First-principles data

Task: estimate the DFT-LDA result for tetragonal B₃N₂P (space group I4̄m2) (at a pressure of 3 GPa).
Answer: calculated direct band gap 1.615 eV

Q: What does GGA-PBEsol give for orthorhombic HfV₂TaC₄ (space group Pmm2)?
A: The volume is 10.2 Å3/atom.

Q: What does HSE give for rhombohedral BaSr₂Tl₄O₉ (space group R32)?
A: The calculated band gap is 1.10 eV.

Q: What does AFQMC give for monoclinic disilicon dinitride oxide (space group Cc)?
A: The E_coh is 6.166 eV/atom.

Q: What does PET-OMAD-S (machine-learned potential) give for tetragonal Ca₄AsTe₂Cl (space group I4/mmm)?
A: The lowest optical phonon frequency at Γ (imaginary shown as negative) is 30.14 cm⁻¹.

Q: What does TPSS give for WC-type osmium monoboride?
A: The DOS within ~0.2 eV of EF is 0.260 states/eV per atom and the Fermi velocity averaged over the Fermi surface is 7.478 10⁵ m/s.

Task: estimate the r²SCAN result for trigonal Ru₂Al₂Ge (space group P3̄m1).
Answer: DOS within ~0.2 eV of EF 0.477 states/eV per atom

Task: estimate the MACE-MPA-0 (machine-learned potential) result for cubic CoAlSi (space group F4̄3m).
Answer: lowest optical phonon frequency at Γ (imaginary shown as negative) 236.7 cm⁻¹

Task: estimate the r²SCAN result for tetragonal Sc₃Pd₂Ni (space group P4/mmm) (uniaxial [110] strain of -3%) (remark: without LO-TO splitting).
Answer: top zone-centre optical mode 243 cm⁻¹

Q: What does r²SCAN give for Ga2NSb (space group Pmc21) (+2.4% uniaxial strain along [100])?
A: The lowest optical phonon frequency at Γ (imaginary shown as negative) is 47.48 cm⁻¹.

Task: estimate the r²SCAN result for Sb4Te4SeS (space group P2/m) (remark: doubtful: the gap is so narrow that the bands may be inverted).
Answer: hole effective mass (harmonic mean over directions) 0.093 m0

Task: estimate the GGA-PBEsol result for Ga2Zn (space group C2/m).
Answer: ρ(300 K) 8.3 uOhm cm

Q: What does GGA-PBEsol give for monoclinic Cd₂PdPtH₈ (space group C2/m) (constrained to the Ca₂PdPtH₈ lattice)?
A: The calculated direct band gap is 1.404 eV.

Q: What does GGA-PBEsol give for tetragonal SrAgPtSi₂ (space group I4̄m2)?
A: The calculated band gap is 0.00 eV.

Q: What does MACE-MPA-0 (machine-learned potential) give for LaAgAlIn (space group F-43m)?
A: The E_form is -0.30 eV/atom.

Task: estimate the HSE result for In4P3N (space group R3m) (remark: doubtful: it includes the strain energy of another functional's geometry).
Answer: E_form -0.09 eV/atom

Q: What does r²SCAN give for tetragonal Pd₄PtAg₄ (space group I4/mmm) (uniaxial [001] strain of +2%) (remark: without LO-TO splitting)?
A: The top zone-centre optical mode is 176 cm⁻¹.

Task: estimate the GGA-PBEsol result for tetragonal LaCoAl₆ (space group P4/mmm).
Answer: lowest optical phonon frequency at Γ (imaginary shown as negative) 86.53 cm⁻¹, phonon-induced electrical resistivity parallel to the basal plane at 300 K 16.10 uOhm cm, ρph(300 K) along c 28.70 uOhm cm, electron-phonon interaction constant lambda 0.301 and average distance an electron travels between collisions at 300 K 9.290 nm

Task: estimate the r²SCAN result for rhombohedral lithium gallium ditelluride (space group R3̄m).
Answer: crystal density 5.543 g cm⁻³, mean NN distance 2.881 angstrom, lattice constant a 4.039 angstrom, unit cell dimension c 21.12 angstrom and mean bond length between the Li site and its 6 nearest neighbours 3.007 angstrom

Q: What does GGA-PBEsol give for zinc monoxide (under +3% shear between [11̄00] and [112̄0])?
A: The calculated direct band gap is 0.668 eV.
Experiment gives unstrained ZnO (P63mc) a band gap of 3.37 eV (300 K).

Task: estimate the GGA-PBEsol result for trigonal NbVN₂ (space group P3m1) (constrained to the NbAlN₂ lattice).
Answer: calculated band gap 0.00 eV

Q: What does mBEEF give for tetragonal Ti₂Pt₂SiGe (space group P4̄m2)?
A: The calculated band gap is 1.04 eV.

Q: What does r2SCAN+D3(BJ) give for tetragonal beryllium monoxide (space group P4₂/mnm) (under biaxial strain of +4.5% in the (110) plane, other dimensions fixed)?
A: The strain-induced change in total energy is 46.04 meV/atom and the mean in-plane stress σ∥ (positive = tensile) is 21.29 GPa.

Task: estimate the GGA-PBEsol result for tetragonal Ti₂Ru₂NiCuAl₂ (space group P4̄m2).
Answer: E_form -0.57 eV/atom